Simulation summary

Fr2SnTe2Se in C2/m / r2SCAN+rVV10 / energy above the convex hull: 3 meV atom⁻¹ / ρ: 5.43 g/cm^3 / E_form (SOC): -0.916 eV atom⁻¹
Mg-Ni-Bi compound MgNi4Bi in F-43m / r²SCAN / intensity reflection coefficient at 450 nm: 53 % / intensity reflection coefficient at 550 nm: 58 % / intensity reflection coefficient at 633 nm: 64 % / intensity reflection coefficient at 650 nm: 65 %
Eu3Ni6Si2 in Im-3m / r²SCAN / DOS(E_F): 0.63 per eV per atom
lanthanum platinum aluminum germanide (LaPtAl4Ge2) in R-3m / r²SCAN / wavelength of the dip in R(λ): 400 nm / reflectivity at the bottom of the spectral dip: 41 %
neptunium plutonium niobium nitride (Np2Pu3NbN6) in C2/m / r²SCAN / calculated band gap including spin-orbit coupling: 0.00 eV
V-Mn-Pd compound V3MnPd12 in P4/mmm / r²SCAN / orbital-resolved DOS at E_F for V 3d (eV⁻¹ per V atom): 1.21 / orbital-resolved DOS at E_F for Mn 3d (eV⁻¹ per Mn atom): 0.14 / orbital-resolved DOS at E_F for Pd 4d (eV⁻¹ per Pd atom): 0.44
Ca-Zn-Sn compound Ca2Zn6Sn3 in P-62m / r²SCAN / Fermi-level DOS including spin-orbit effects: 0.22 per eV per atom
rubidium holmium bismuth sulfide (Rb2HoBiS4) in P2/m / r2SCAN+rVV10 / b-axis electron effective mass: 0.23 m0 / effective mass of electrons at an angle of 8° to the crystallographic a axis: 0.55 m0 / effective electron mass at 8° to the ab-plane normal: 2.0 m0
Tl2TiCl2F4 in C2/m / r²SCAN / electron m* (∥ a): 7.7 m0 / b-axis electron effective mass: 17 m0
Cu-Ga compound CuGa4 in Cmmm / r²SCAN / wavelength of the dip in R(λ): 720 nm / reflectivity at the bottom of the spectral dip: 76 %
cesium potassium plutonium fluoride (CsKPuF6) in P-31c / r2SCAN+U / magnetization: 0.21 T
Cs4CuSb2Br12 in C2/m / r2SCAN+U+rVV10 / Fermi-level DOS including spin-orbit effects: 0.15 per eV per atom
Pd8GeP2 in C2/m / r²SCAN / Bader volume averaged over Pd sites: 15.4 Å³ / Bader volume averaged over Ge sites: 13.2 Å³ / Bader volume averaged over P sites: 12.4 Å³
cesium lithium plutonium sulfide (Cs2Li2PuS4) in C2/m / r2SCAN+rVV10 / formation energy per atom: -1.68 eV atom⁻¹
C14H8Cl2O2 in P2/c / r2SCAN+rVV10 / energy separation between the two highest valence bands: 0.00 eV
thallium copper neptunium sulfide (Tl2Cu2NpS4) in C2/m, 237Np Mössbauer parameters / r²SCAN / isomer shift (IS) at the Np site relative to NpAl2: 1 mm/s
Y2GeBr2 in P-3m1 / r2SCAN+rVV10 / volume: 28.8 A^3/atom
CrF3·9H2O in R3 / r2SCAN+U+rVV10 / fluorine 2p occupation number per atom: 5.7 / normalized first moment of the occupied F 2p projected density of states about the VBM: -2.56 eV
cadmium tin bromide (Cd2SnBr6) in C2/m / r2SCAN + SOC / energy separation of the spin-split valence bands: 0.00 meV / valence-band linear Rashba/Dresselhaus spin-splitting coefficient: 0.00 eV Å / CB spin splitting: 0.00 meV / coefficient α of the linear-in-k spin splitting in the conduction band: 0.00 eV Å
SbPSe3 in Pnma / r2SCAN+rVV10 / Bader volume averaged over Sb sites: 25.5 Å³ / Bader volume averaged over P sites: 15.3 Å³ / Bader volume averaged over Se sites: 27.8 Å³
Nb-Mo-Ru compound NbMoRu in P4/nmm / r²SCAN / orbital-resolved DOS at E_F for Nb 4d (eV⁻¹ per Nb atom): 0.45 / orbital-resolved DOS at E_F for Mo 4d (eV⁻¹ per Mo atom): 0.35 / orbital-resolved DOS at E_F for Ru 4d (eV⁻¹ per Ru atom): 0.92
TeSe in P1 / r2SCAN+rVV10 / calculated minimum vertical band gap in the presence of SOC: 0.56 eV; vs experimental value: Se0.5Te0.5 (alloy, P3121): optical gap 0.75 eV (approximate, nominal composition, optical absorption)
PbP2O6 in P21/c / r²SCAN / nearest-neighbour P–O distance: 1.49 Å / nearest-neighbour Pb–O distance: 2.43 Å
RhPd14Cu in Amm2 / r²SCAN / DOS(E_F): 1.10 per eV per atom